Calculated properties

compound & space group & system & theory & remark & result \\
\hline
AgP$_2$ & P2$_1$/c & (100) plane strained biaxially by -1% & PET-OMat-S (machine-learned potential) & - & strain energy per atom 1.355 meV/atom; mean in-plane stress (negative in compression) -1.193 GPa \\
MgCd$_3$SeTe$_3$ & Amm2 & - & GW (G₀W₀@PBEsol) & - & computed E$_g$ 1.39 eV \\
AuGeP & R3m & - & PET-OMat-S (machine-learned potential) & without LO-TO splitting & maximum zone-center phonon frequency (no LO-TO splitting) 232 1/cm \\
PbHgSn2Se4 & C2/m & - & r2SCAN & - & E$_{form}$ -0.39 eV/atom \\
SrNiBr$_6$ & R$\bar{3}$m & - & HSE06 & doubtful: it relaxed to a cell whose proportions differ from the given one's by over 8% & elastic modulus C$_{33}$ 48.52 GPa; elastic modulus C$_{44}$ 3.52 GPa; ν$_{VRH}$ 0.276; longitudinal acoustic velocity (polycrystalline average) 1.573 km s⁻¹; transverse sound velocity v$_t$ of the polycrystalline aggregate 0.875 km s⁻¹; Debye temperature from elastic wave velocities 88.93 K \\
MgZnSeTe & R3m & - & HSE06 & - & computed E$_g$ 2.48 eV \\
Pb$_3$Sn$_3$S$_2$Se$_4$ & P$\bar{3}$m1 & uniaxial [1$\bar{1}$00] strain of +2.25%, laterally clamped & PET-OMAD-S (machine-learned potential) & without LO-TO splitting & maximum zone-center phonon frequency (no LO-TO splitting) 206 1/cm \\
PbCd$_2$SeTe$_2$ & Cm & -0.75% axial strain in the [010] direction & r2SCAN & - & cell volume per atom 36.3 Å³/atom \\